DFT results

Zr2Te (space group P63/mmc), (10-13) face; DFT (r2SCAN); surface energy γ: 1.29 J m-2
Pnma IrGe(101) covered by Im-3m W(110); r2SCAN+rVV10; work per unit area to separate the interface into two free surfaces: 4.75 J m-2; smallest cross-interface atomic separation: 2.53 Å; contact potential: -0.200 eV
Fm-3m NaI(100) on Fddd BaAu2P4(001), fit 2; r2SCAN+rVV10; smallest cross-interface atomic separation: 3.01 Å
MoSSe monolayer (S side down) contacted by IrO2(110); r2SCAN+rVV10; energy per unit area to separate the interface into unrelaxed slabs: 0.449 J m-2; interfacial separation d_int: 2.29 Å; WF of the contact: 6.06 eV; change in E_vac after adding the 2D layer: -1.20 eV
P63mc AlN(11-20) on Cm ScAl3N4(010) [wurtzite (11-20)]; r2SCAN+rVV10; work per unit area to separate the interface into two free surfaces: 4.63 J m-2; smallest cross-interface atomic separation: 1.87 Å; interface dipole Δ: 0.891 eV
P-3m1 PtSe2(0001) covered by Fm-3m ScS(100); r2SCAN+rVV10; work per unit area to separate the interface into two free surfaces: 0.799 J m-2; smallest cross-interface atomic separation: 2.66 Å; contact potential: -2.10 eV
AgTi2NbTe6 (space group C2/m); DFT (r2SCAN) (remark: the magnetic order is undecided); maximum magnetic moment on an individual atom: 1.04 μB; saturation magnetisation μ_0M_s: 0.08 T; spin polarization ratio at the Fermi energy (absolute value): 41 %; energy gain of the FM state over the most stable alternative spin configuration: 0.0 meV per magnetic atom
NaBaTiSbO6 (space group P4/nmm); DFT (r2SCAN); shear elastic modulus: 90 GPa; Young's modulus E: 224 GPa
Fe(110) on an Y2O3(110) substrate; r2SCAN+rVV10 with HSE06 band edges; n-type Schottky barrier height: 2.13 eV
Pnma ZrPtGe(001) contact on Cmc21 Cs2Se3(110); r2SCAN+rVV10 with HSE06 band edges (remark: this method failed a lab check: a barrier's change between two metals on one substrate); n-type Schottky barrier height: 0.144 eV; p-type Schottky barrier height: 1.49 eV
PdTi2Te4 (space group C2/m); DFT (r2SCAN); cell volume per atom: 24.5 Å3/atom
Fm-3m MgO(100) covered by Fm-3m Th(100); r2SCAN+rVV10 (remark: this method failed a lab check: work of separation); work per unit area to separate the interface into two free surfaces: 0.693 J m-2
Ru(0001) on a ZnO(10−10) substrate; r2SCAN+rVV10 with HSE06 band edges; n-type Schottky barrier height: 0.264 eV [experimental value: Ru on ZnO: Schottky barrier for electrons 0.92 eV ((0001) face, organic clean, air exposed; ideality factor 1.0, I-V)]
P-4m2 AlInP2(112) [zincblende (110)] covered by Fm-3m HfN(100); r2SCAN+rVV10; smallest cross-interface atomic separation: 2.57 Å; interface dipole Δ: -2.84 eV
Fm-3m Au(111) on Fm-3m BaTe(100); r2SCAN+rVV10 (remark: this method failed a lab check: work of separation); work per unit area to separate the interface into two free surfaces: 0.974 J m-2
Mo3N2 (space group R-3m); rev-vdW-DF2; cell volume per atom: 11.2 Å3/atom
In0.125Al0.6875Ga0.1875N/GaN on GaN(0001); HSE06 + spin-orbit coupling; conduction-band edge of GaN above that of In0.125Al0.6875Ga0.1875N: -0.347 eV; calculated bandgap of GaN: 3.22 eV
As bilayer (group 64); r2SCAN+rVV10; energy per unit area required to separate the layers: 0.416 J m-2; k_s: 14.0 GPa/nm; vertical distance between the layers' facing surface atoms: 3.18 Å
R3m NiS(02-21) contact on Pm-3m ScF3(110); r2SCAN+rVV10 with HSE06 band edges (remark: this method failed a lab check: a barrier's change between two metals on one substrate); n-type Schottky barrier height: 2.90 eV; p-type Schottky barrier height: 5.89 eV
Pmc21 AlGaN2(010) [wurtzite (10-10)] covered by P213 PtAl(100); r2SCAN+rVV10 (remark: this method failed a lab check: work of separation); work per unit area to separate the interface into two free surfaces: 2.24 J m-2
Ta4Ni4B3 (space group P-6m2); DFT (r2SCAN); net spin moment: 0.00 μ_B/atom
Fm-3m CaSe(100) on F-43m GaAs(100), fit 2; r2SCAN+rVV10 with HSE06 band edges; valence-band edge of CaSe above that of GaAs: -1.18 eV; conduction-band edge of CaSe above that of GaAs: 0.360 eV
P-3m1 La2O2S(0001) covered by Fm-3m MgO(100); r2SCAN+rVV10; work per unit area to separate the interface into two free surfaces: 0.616 J m-2; smallest cross-interface atomic separation: 2.20 Å; interface dipole Δ: 0.0806 eV
Ca3Au gate on a-Al2O3; r2SCAN with HSE06 band edges (remark: a learned potential made the glass; doubtful); p-type Schottky barrier height: 5.11 eV
P-3m1 HfSe2(0001)/P-4m2 AlInAs2(100) [zincblende (110)] heterojunction; r2SCAN+rVV10 with HSE06 band edges; valence-band edge of HfSe2 above that of AlInAs2: -0.486 eV; conduction-band edge of HfSe2 above that of AlInAs2: -0.885 eV
Pt on top of Si(110); r2SCAN with HSE06 band edges; n-type Schottky barrier height: 0.659 eV; p-type Schottky barrier height: 0.460 eV [experimental value: Pt on Si: Schottky barrier for electrons 0.9 eV (300 K, n-type; average where reported values spread), Schottky barrier for holes 0.25 eV (p-type; thin platinum silicide layer forms at interface)]
Nb(110) on a TiO2-terminated SrTiO3(001) substrate; r2SCAN+rVV10; equilibrium interface separation d_eq: 1.14 Å
Sr-gehlenite (Sr2Al2SiO7) (space group P-421m); DFT (r2SCAN); mass density: 3.81 g cm⁻³; decomposition energy (negative if stable): 31 meV atom⁻¹; cohesive energy (E_coh): 6.24 eV per atom
Fm-3m CaO(100) covered by Pm-3m SrMg(100); r2SCAN+rVV10; smallest cross-interface atomic separation: 2.06 Å; interface dipole Δ: 2.19 eV
GaN/Ga0.875In0.125N heterojunction, pseudomorphic on GaN(10−10); HSE06 + spin-orbit coupling (remark: this method failed a lab check: barrier for holes); valence-band edge of GaN above that of Ga0.875In0.125N: -0.146 eV
Fm-3m CaF2(111) covered by Fm-3m HgF2(111); r2SCAN+rVV10; work per unit area to separate the interface into two free surfaces: 1.06 J m-2; smallest cross-interface atomic separation: 2.36 Å; interface dipole Δ: 0.400 eV
F-43m GaAs(100) covered by Fm-3m LiCl(100); r2SCAN+rVV10; work per unit area to separate the interface into two free surfaces: 0.227 J m-2; smallest cross-interface atomic separation: 2.91 Å; interface dipole Δ: -0.616 eV